Relaxed structures from a DFT study of interstitial Mg at the threading mixed (a+c) dislocation in AlN (P63mc)

They can include metastable forms and reference structures, such as a clean host or a free molecule. Learned potentials proposed many of the starting structures, and made any amorphous part.

The defect in the dipole's cell (Al336MgN336, charge -2), relaxed in r2SCAN:
673
Lattice="18.421 -18.8895 1.8583 18.7425 18.8895 -2.6399 0 0 9.9566" pbc="T T T"
N 21.333 8.984 -1.508
N 13.678 11.736 -1.548
N 22.927 11.656 -1.513
Al 27.49 7.232 -1.404
N 16.786 11.732 -1.389
N 19.883 11.695 -1.371
Al 25.949 9.853 -1.254
N 21.634 14.378 -1.224
Al 26.066 4.576 -1.064
Al 24.439 7.208 -1.079
Al 13.553 9.922 -1.139
N 18.616 14.424 -1.146
N 15.63 14.486 -1.116
Al 15.124 7.197 -0.999
Al 22.889 9.873 -0.978
Al 24.486 12.522 -0.989
Al 23.025 4.529 -0.864
Al 18.265 7.217 -0.876
Al 21.37 7.206 -0.906
Al 16.679 9.92 -0.906
Al 19.804 9.897 -0.858
N 20.448 17.11 -0.901
Al 27.877 2.012 -0.822
Al 16.83 4.519 -0.806
Al 19.949 4.525 -0.784
Al 21.442 12.573 -0.774
Al 15.219 12.66 -0.81
N 17.382 17.178 -0.834
Al 24.804 1.871 -0.732
Al 18.351 12.607 -0.719
Al 34.525 1.025 -0.559
Al 31.381 1.229 -0.643
Al 18.657 1.828 -0.604
Al 21.736 1.83 -0.646
Al 20.162 15.292 -0.494
Al 17.139 15.342 -0.429
N 31.879 4.684 -0.274
Al 18.959 18.024 -0.184
Al 9.446 0.463 -0.067
Al 33.409 3.703 -0.059
N 7.091 4.412 -0.016
Al 6.566 0.785 0.075
Al 3.516 0.875 0.102
Al 13.174 -3.678 0.237
N 28.986 4.637 0.333
N 8.822 7.079 0.275
Al 5.432 3.542 0.4
N 10.385 9.858 0.384
N 10.373 4.262 0.475
N 27.444 7.248 0.476
Al 8.62 3.439 0.603
N 11.963 7.093 0.639
N 25.909 9.882 0.63
Al 11.771 -6.375 0.72
N 8.742 -4.668 0.655
Al 7.186 6.206 0.686
N 7.193 -7.278 0.813
Al 30.568 -6.23 0.755
Al 30.557 3.863 0.753
N 26.052 4.559 0.818
N 24.419 7.213 0.808
N 13.562 9.853 0.787
N 31.104 -4.399 0.915
Al 29.021 6.391 0.897
N 15.144 7.163 0.914
N 22.866 9.891 0.914
N 24.435 12.564 0.898
Al 10.261 -9.026 0.989
Al 10.29 -3.868 1.022
N 13.672 4.407 0.956
N 23.032 4.518 1.028
Al 10.36 6.124 1.028
N 18.276 7.21 1.029
N 21.369 7.206 0.99
N 16.688 9.922 1.006
N 19.798 9.908 1.042
N 32.744 -1.537 1.093
N 27.92 1.944 1.068
N 16.851 4.491 1.101
N 19.964 4.512 1.116
Al 27.479 9.001 1.053
N 21.406 12.604 1.123
N 15.205 12.676 1.109
Al 8.76 -6.416 1.224
N 5.864 -4.578 1.2
N 24.827 1.843 1.166
Al 11.937 8.959 1.176
N 18.33 12.632 1.187
N 29.561 -0.577 1.281
N 34.524 1.06 1.344
N 31.407 1.375 1.254
N 12.491 1.617 1.322
N 15.588 1.768 1.299
N 18.676 1.808 1.296
N 21.754 1.814 1.253
Al 25.986 6.341 1.305
Al 32.598 -3.411 1.402
N 23.532 -0.883 1.425
N 26.577 -0.793 1.372
Al 27.625 3.734 1.37
Al 13.557 6.261 1.412
Al 24.419 8.983 1.385
Al 13.607 11.679 1.403
N 20.089 15.335 1.404
N 7.813 -1.968 1.517
N 17.403 -0.909 1.542
N 20.471 -0.895 1.479
Al 12.149 3.449 1.533
Al 22.928 6.311 1.54
Al 15.106 8.992 1.483
N 17.025 15.379 1.467
N 25.318 -3.584 1.628
N 28.348 -3.423 1.601
N 4.764 -1.832 1.645
N 11.311 -1.333 1.631
N 14.331 -0.989 1.626
Al 24.603 3.643 1.609
Al 16.72 6.311 1.6
Al 19.84 6.318 1.636
Al 18.233 9.018 1.613
Al 21.343 8.993 1.576
Al 22.933 11.652 1.577
N 22.324 -14.387 1.723
N 19.193 -3.605 1.712
N 22.255 -3.608 1.651
Al 15.311 3.591 1.707
Al 21.536 3.62 1.726
Al 16.726 11.732 1.68
Al 19.856 11.69 1.706
N 18.905 18.067 1.711
N 19.212 -14.333 1.752
N 20.901 -6.316 1.828
N 24.012 -6.327 1.824
Al 7.416 -3.749 1.757
N 16.147 -3.627 1.847
Al 34.334 -0.769 1.76
Al 31.319 -0.567 1.812
N 9.416 0.491 1.796
Al 26.43 1.01 1.802
Al 18.44 3.62 1.76
N 33.386 3.782 1.812
N 16.152 -14.27 1.916
N 20.922 -11.688 1.868
N 24.066 -11.742 1.912
N 19.412 -8.994 1.942
N 22.524 -9.026 1.896
N 17.82 -6.305 1.94
N 27.17 -6.299 1.946
Al 20.252 0.915 1.933
Al 23.336 0.927 1.872
Al 29.543 1.298 1.859
Al 18.526 14.396 1.942
Al 21.594 14.359 1.864
Al 15.372 14.474 1.933
Al 18.866 -17.963 2.01
N 17.828 -11.646 1.981
N 25.666 -9.045 1.997
Al 4.446 -3.641 2.027
Al 28.2 -1.649 1.997
N 6.573 0.822 1.964
Al 14.114 0.843 2.001
N 3.533 0.903 2
Al 17.175 0.907 1.969
N 16.334 -8.979 2.13
N 13.145 -3.754 2.102
Al 22.046 -1.793 2.109
Al 25.125 -1.761 2.058
Al 33.027 1.996 2.074
Al 20.736 -15.291 2.241
N 14.769 -6.339 2.182
Al 18.978 -1.795 2.17
Al 11.174 0.53 2.177
Al 17.333 17.135 2.238
Al 20.405 17.083 2.175
Al 17.669 -15.247 2.335
N 14.769 -11.606 2.262
Al 20.757 -4.505 2.322
Al 23.837 -4.5 2.291
Al 26.963 -4.425 2.288
Al 15.922 -1.818 2.267
Al 9.486 -1.468 2.342
Al 6.366 -1.012 2.306
N 5.452 3.573 2.307
Al 22.466 -12.616 2.422
Al 22.472 -7.215 2.437
Al 17.709 -4.503 2.428
Al 12.888 -1.966 2.396
Al 3.282 -0.917 2.387
Al 19.369 -12.579 2.462
Al 20.968 -9.904 2.493
Al 24.086 -9.932 2.518
N 13.266 -8.975 2.457
Al 19.381 -7.201 2.497
Al 25.606 -7.202 2.499
N 8.633 3.44 2.493
N 30.426 3.739 2.521
Al 17.89 -9.881 2.617
N 30.42 -6.39 2.616
N 11.719 -6.344 2.598
Al 14.706 -4.551 2.648
N 7.204 6.213 2.595
Al 16.314 -12.539 2.661
N 11.728 -11.6 2.681
Al 27.229 -9.965 2.698
Al 16.333 -7.204 2.686
Al 8.198 1.604 2.659
Al 5.123 1.747 2.681
Al 2.045 1.807 2.704
Al 28.733 -7.201 2.791
N 10.157 -3.66 2.792
Al 31.966 4.614 2.838
N 28.959 6.365 2.777
Al 14.838 -9.857 2.889
N 10.21 -8.998 2.87
Al 30.629 -4.453 2.875
N 27.431 8.979 2.936
Al 13.296 -7.213 3.017
Al 7.093 4.376 3.049
N 10.405 6.114 2.951
Al 13.297 -12.485 3.059
N 8.702 -6.36 3.102
Al 11.71 -4.559 3.117
N 11.946 8.941 3.091
N 27.527 3.671 3.237
N 25.933 6.314 3.191
Al 11.79 -9.86 3.278
N 32.338 -3.411 3.256
N 13.585 6.243 3.323
Al 8.788 7.075 3.342
N 24.383 8.968 3.273
N 13.562 11.753 3.307
N 12.136 3.451 3.426
N 22.891 6.289 3.433
N 15.126 9.004 3.381
Al 10.271 -7.253 3.466
N 24.541 3.607 3.499
Al 29.094 4.613 3.452
N 16.72 6.298 3.504
N 19.819 6.302 3.535
N 18.236 9.02 3.516
N 21.328 8.988 3.471
Al 10.325 9.858 3.487
N 22.92 11.658 3.465
N 7.309 -3.661 3.621
N 34.266 -0.76 3.641
N 15.293 3.566 3.614
N 21.491 3.591 3.624
Al 10.411 4.3 3.559
Al 27.49 7.231 3.575
N 19.863 11.704 3.606
N 16.738 11.765 3.588
N 31.314 -0.589 3.688
N 26.386 0.976 3.701
N 29.511 1.266 3.747
N 18.41 3.594 3.662
Al 11.941 7.127 3.705
Al 25.947 9.853 3.724
Al 8.857 -4.627 3.777
N 20.208 0.883 3.833
N 23.286 0.896 3.773
Al 13.505 9.918 3.85
N 18.55 14.43 3.838
N 21.611 14.38 3.755
N 15.397 14.583 3.846
N 18.879 -17.933 3.911
Al 7.236 -7.262 3.912
N 4.369 -3.591 3.917
N 28.165 -1.661 3.899
N 14.087 0.805 3.895
N 17.139 0.872 3.867
Al 26.067 4.574 3.914
Al 24.439 7.208 3.899
N 21.998 -1.824 4.009
N 25.076 -1.788 3.961
N 33.015 2.032 3.953
Al 13.648 4.464 4.019
Al 15.117 7.208 3.989
Al 22.887 9.874 4.001
Al 24.482 12.522 3.99
N 20.75 -15.266 4.143
N 18.931 -1.83 4.068
N 11.154 0.557 4.051
Al 23.026 4.527 4.114
Al 18.26 7.224 4.103
Al 21.369 7.208 4.073
Al 16.66 9.937 4.079
Al 19.798 9.902 4.121
N 20.436 17.112 4.074
N 17.368 17.188 4.136
N 17.672 -15.217 4.228
N 20.708 -4.533 4.219
N 23.78 -4.531 4.193
N 26.842 -4.491 4.188
N 15.878 -1.86 4.162
Al 32.662 -1.715 4.161
N 9.431 -1.369 4.241
N 6.308 -0.956 4.207
Al 24.811 1.861 4.245
Al 27.881 2.007 4.157
Al 16.828 4.522 4.173
Al 19.948 4.527 4.195
Al 21.432 12.574 4.206
Al 15.181 12.721 4.199
N 22.471 -12.599 4.323
N 22.437 -7.232 4.338
Al 5.867 -4.598 4.301
N 17.656 -4.535 4.32
N 12.868 -2.023 4.273
N 3.225 -0.868 4.285
Al 31.383 1.202 4.324
Al 21.738 1.829 4.332
Al 18.331 12.611 4.275
N 19.363 -12.562 4.357
N 20.951 -9.902 4.392
N 24.079 -9.939 4.424
N 19.343 -7.215 4.392
N 25.563 -7.237 4.407
Al 26.578 -0.788 4.446
Al 29.55 -0.56 4.385
Al 34.492 0.982 4.406
Al 12.494 1.692 4.393
Al 15.573 1.804 4.375
Al 18.657 1.829 4.374
N 16.296 -12.515 4.546
N 17.863 -9.877 4.508
N 14.638 -4.589 4.531
Al 23.524 -0.867 4.505
N 8.147 1.667 4.55
Al 20.132 15.295 4.481
Al 17.046 15.356 4.521
Al 17.387 -17.026 4.637
N 27.226 -10 4.617
N 16.283 -7.219 4.573
N 29.876 -4.492 4.596
Al 28.327 -3.459 4.637
Al 7.755 -2.041 4.618
Al 17.391 -0.884 4.621
Al 20.458 -0.879 4.559
N 5.082 1.796 4.58
N 2.001 1.85 4.603
N 28.651 -7.278 4.668
Al 22.239 -3.592 4.731
Al 25.303 -3.564 4.71
Al 4.725 -1.862 4.724
Al 11.284 -1.207 4.728
Al 14.32 -0.942 4.703
N 31.881 4.674 4.704
Al 19.246 -14.369 4.836
Al 22.343 -14.415 4.798
N 14.796 -9.862 4.773
Al 19.183 -3.589 4.795
Al 18.952 18.024 4.794
N 13.255 -12.493 4.936
Al 20.937 -11.7 4.947
N 13.235 -7.241 4.9
Al 20.894 -6.304 4.907
Al 23.987 -6.31 4.897
Al 16.148 -3.601 4.934
Al 9.444 0.464 4.912
Al 33.409 3.688 4.917
Al 16.209 -14.314 5.008
Al 24.061 -11.75 4.982
Al 19.424 -8.992 5.024
Al 22.52 -9.021 4.971
Al 17.826 -6.293 5.025
Al 27.095 -6.262 5.01
N 11.621 -4.639 4.983
N 7.092 4.415 4.965
Al 17.864 -11.662 5.068
Al 25.645 -9.036 5.061
Al 6.563 0.786 5.054
Al 3.51 0.875 5.081
N 11.742 -9.881 5.159
Al 16.362 -8.979 5.22
Al 30.22 -6.301 5.209
Al 13.172 -3.678 5.215
N 10.212 -7.284 5.345
Al 14.79 -6.321 5.277
N 28.997 4.628 5.313
N 8.823 7.094 5.261
Al 14.824 -11.629 5.357
Al 5.432 3.543 5.379
N 10.379 9.915 5.403
N 10.37 4.261 5.453
N 27.447 7.245 5.454
Al 13.31 -8.99 5.552
N 8.738 -4.668 5.635
Al 8.619 3.44 5.583
N 11.95 7.089 5.619
N 25.911 9.879 5.608
Al 11.77 -6.376 5.699
Al 30.567 3.834 5.734
Al 7.188 6.213 5.668
N 13.525 9.821 5.715
Al 11.788 -11.631 5.78
N 7.19 -7.278 5.792
N 26.052 4.561 5.795
N 24.42 7.212 5.786
N 13.671 4.409 5.934
Al 29.025 6.385 5.873
N 15.142 7.172 5.896
N 22.867 9.889 5.892
N 24.439 12.562 5.876
Al 10.261 -9.026 5.968
Al 10.288 -3.869 6
N 27.919 1.951 6.046
N 23.031 4.519 6.005
Al 10.356 6.125 6.009
N 18.274 7.214 6.006
N 21.369 7.206 5.967
Al 27.481 8.998 6.031
N 16.678 9.937 5.984
N 19.798 9.908 6.02
N 32.732 -1.526 6.074
N 24.823 1.848 6.14
N 16.85 4.494 6.079
N 19.963 4.514 6.094
N 21.415 12.602 6.101
N 15.301 12.802 6.08
Al 8.758 -6.417 6.202
N 5.855 -4.577 6.179
N 31.393 1.406 6.218
N 21.752 1.816 6.23
Al 11.943 8.968 6.151
N 18.353 12.634 6.175
N 26.56 -0.783 6.332
N 29.545 -0.549 6.268
N 34.514 1.076 6.308
N 12.491 1.618 6.301
N 15.588 1.769 6.277
N 18.675 1.809 6.274
Al 27.626 3.738 6.346
Al 25.987 6.342 6.283
Mg 13.433 11.864 6.287
N 23.527 -0.878 6.402
Al 13.555 6.268 6.388
Al 15.069 9.026 6.445
Al 24.42 8.982 6.364
N 20.119 15.341 6.374
N 17.104 15.421 6.416
N 17.341 -16.99 6.531
N 28.27 -3.372 6.523
N 7.81 -1.968 6.495
N 17.402 -0.909 6.52
N 20.469 -0.894 6.457
Al 12.149 3.451 6.51
Al 22.928 6.311 6.518
Al 29.984 -4.173 6.56
N 22.25 -3.605 6.631
N 25.309 -3.57 6.614
Al 32.39 -3.306 6.637
N 4.758 -1.831 6.623
N 11.31 -1.331 6.61
N 14.33 -0.988 6.604
Al 24.602 3.646 6.585
Al 16.717 6.318 6.577
Al 19.838 6.32 6.613
Al 18.225 9.024 6.588
Al 21.343 8.992 6.554
Al 22.939 11.65 6.555
N 22.322 -14.387 6.702
N 19.207 -14.338 6.731
Al 7.41 -3.749 6.735
N 19.19 -3.605 6.691
Al 34.329 -0.75 6.712
Al 15.311 3.593 6.685
Al 18.439 3.622 6.737
Al 21.535 3.621 6.703
Al 19.867 11.686 6.689
Al 16.721 11.751 6.656
N 18.933 18.079 6.69
N 20.92 -11.69 6.847
N 20.896 -6.316 6.807
N 23.997 -6.323 6.805
N 16.146 -3.627 6.825
Al 31.306 -0.559 6.778
N 9.415 0.493 6.774
Al 23.333 0.931 6.85
Al 26.423 1.02 6.773
Al 29.542 1.321 6.846
N 33.384 3.786 6.792
Al 21.611 14.358 6.839
N 16.15 -14.276 6.893
N 24.065 -11.741 6.891
N 19.411 -8.995 6.921
N 22.521 -9.026 6.875
N 17.818 -6.306 6.919
N 27.104 -6.256 6.917
N 6.572 0.823 6.943
Al 17.174 0.908 6.947
Al 20.251 0.917 6.911
Al 18.569 14.406 6.907
Al 18.853 -17.971 6.989
N 17.827 -11.648 6.96
N 25.663 -9.037 6.974
Al 4.434 -3.64 7.005
Al 25.116 -1.747 7.039
Al 28.166 -1.592 6.97
Al 14.114 0.844 6.979
N 3.53 0.904 6.978
Al 15.553 14.486 6.954
N 16.334 -8.98 7.108
N 30.156 -6.019 7.096
N 13.145 -3.754 7.08
Al 18.977 -1.794 7.148
Al 22.043 -1.791 7.087
Al 33.023 2.002 7.055
Al 20.733 -15.294 7.219
N 14.768 -11.609 7.241
N 14.768 -6.34 7.16
Al 15.922 -1.817 7.245
Al 11.174 0.531 7.155
Al 20.423 17.084 7.153
Al 17.372 17.153 7.215
Al 17.663 -15.259 7.31
Al 20.755 -4.505 7.302
Al 23.831 -4.497 7.27
Al 26.93 -4.409 7.288
Al 9.485 -1.467 7.319
Al 6.364 -1.011 7.284
N 5.453 3.577 7.286
Al 19.367 -12.582 7.44
Al 22.466 -12.615 7.4
N 13.267 -8.976 7.435
Al 22.467 -7.215 7.417
Al 17.708 -4.504 7.407
Al 12.887 -1.966 7.374
Al 3.277 -0.917 7.364
Al 20.967 -9.905 7.472
Al 24.088 -9.929 7.496
Al 19.379 -7.202 7.476
Al 25.596 -7.195 7.484
N 8.633 3.444 7.473
N 30.425 3.742 7.507
Al 16.313 -12.544 7.638
Al 17.889 -9.883 7.595
N 11.72 -6.345 7.576
Al 14.706 -4.551 7.627
Al 8.197 1.606 7.638
N 7.214 6.228 7.576
N 11.73 -11.603 7.658
Al 27.232 -9.937 7.691
Al 16.332 -7.205 7.664
Al 28.765 -7.051 7.706
Al 5.122 1.75 7.659
Al 2.043 1.808 7.681
N 10.212 -9 7.848
N 10.16 -3.661 7.77
Al 31.964 4.62 7.815
N 28.959 6.367 7.753
Al 14.837 -9.86 7.867
N 10.411 6.123 7.932
N 27.432 8.98 7.913
Al 13.298 -12.494 8.036
Al 13.296 -7.215 7.996
Al 7.097 4.385 8.027
N 8.704 -6.362 8.08
Al 11.711 -4.56 8.094
N 11.986 8.953 8.075
N 27.526 3.675 8.213
N 25.934 6.315 8.169
Al 11.792 -9.863 8.256
N 13.587 6.24 8.3
Al 8.804 7.099 8.318
N 24.386 8.968 8.252
Al 10.273 -7.255 8.444
N 12.135 3.452 8.404
Al 29.09 4.618 8.428
N 22.892 6.289 8.412
N 15.14 8.989 8.361
Al 10.4 9.934 8.431
N 32.579 -3.248 8.535
N 24.538 3.612 8.476
Al 10.413 4.305 8.538
N 16.726 6.292 8.481
N 19.823 6.298 8.513
N 18.249 9.007 8.491
N 7.314 -3.662 8.598
N 34.348 -0.681 8.605
N 15.293 3.565 8.592
N 18.411 3.592 8.641
N 21.491 3.591 8.602
N 31.339 -0.552 8.658
N 26.373 0.998 8.674
N 29.518 1.286 8.736
Al 11.949 7.136 8.679
Al 8.861 -4.628 8.753
N 17.139 0.871 8.846
N 20.207 0.882 8.812
N 23.284 0.898 8.751
N 18.874 -17.932 8.889
Al 7.24 -7.264 8.89
N 4.381 -3.591 8.893
N 25.075 -1.778 8.943
N 28.114 -1.57 8.858
N 14.087 0.805 8.873
N 33.024 2.046 8.942
N 18.932 -1.83 9.046
N 21.999 -1.825 8.987
N 11.155 0.557 9.029
Al 13.648 4.463 8.995
N 20.75 -15.264 9.121
Al 30.872 -3.768 9.127
N 15.879 -1.86 9.14
N 17.671 -15.214 9.203
N 20.72 -4.532 9.198
N 23.811 -4.526 9.171
N 26.937 -4.446 9.19
Al 32.789 -1.521 9.178
N 9.433 -1.37 9.219
N 6.314 -0.956 9.185
N 19.365 -12.56 9.335
N 22.476 -12.594 9.302
N 22.459 -7.226 9.32
Al 5.874 -4.6 9.277
N 17.661 -4.535 9.299
N 12.869 -2.023 9.251
N 3.237 -0.866 9.263
N 20.958 -9.898 9.37
N 24.096 -9.926 9.403
N 19.351 -7.213 9.371
N 25.631 -7.211 9.399
Al 26.555 -0.751 9.439
Al 29.553 -0.55 9.355
Al 12.495 1.693 9.371
Al 15.574 1.804 9.353
N 16.297 -12.514 9.524
N 17.865 -9.875 9.486
N 14.64 -4.589 9.509
Al 20.459 -0.879 9.538
Al 23.521 -0.866 9.486
N 8.15 1.667 9.528
Al 17.383 -17.022 9.61
N 27.264 -9.95 9.604
N 16.286 -7.218 9.551
Al 7.759 -2.043 9.596
Al 17.392 -0.884 9.6
N 5.086 1.796 9.557
N 2.01 1.855 9.58
N 28.906 -7.08 9.682
Al 22.256 -3.593 9.708
Al 25.339 -3.555 9.692
Al 28.393 -3.329 9.675
Al 4.733 -1.863 9.701
Al 11.285 -1.207 9.706
Al 14.321 -0.943 9.681
Al 19.246 -14.368 9.813
Al 22.344 -14.412 9.776
N 14.798 -9.861 9.751
Al 19.189 -3.589 9.772
N 13.256 -12.49 9.913
Al 20.939 -11.698 9.926
Al 22.529 -9.017 9.95
N 13.236 -7.24 9.878
Al 20.905 -6.303 9.885
Al 24.021 -6.304 9.877
Al 16.151 -3.601 9.912
Al 16.209 -14.312 9.986
Al 17.865 -11.661 10.046
Al 24.067 -11.742 9.961
Al 19.428 -8.991 10.002
Al 25.666 -9.019 10.046
Al 17.831 -6.293 10.003
Al 27.201 -6.227 9.999
N 11.623 -4.638 9.961
N 11.743 -9.88 10.137
Al 16.364 -8.978 10.198
Al 14.825 -11.628 10.334
N 10.213 -7.284 10.322
Al 14.792 -6.321 10.255
Al 13.311 -8.989 10.53
Al 11.788 -11.629 10.757
N 17.36 -16.968 11.509
